According to HSE06 on r2SCAN geometries, an O atom (neighbours Ga at 1.84 Å (which has 4 O), Ga at 1.87 Å (5 O), In at 2.09 Å (5 O); 2.75 Å from the defect) at an O vacancy holding one H (charge +1; as H on metal; the missing O was bonded to 1 In, 1 Ga and 1 Zn; nearest metals Ga at 2.0 Å, In at 2.3 Å, Zn at 2.5 Å, Ga at 2.8 Å and Ga at 3.2 Å) in amorphous form of InGaZnO4 (remark: such values missed their lab check; a learned potential made the glass) has a ¹⁷O quadrupole coupling constant (C_Q) of 6.21 MHz and a quadrupole asymmetry parameter η of 0.30.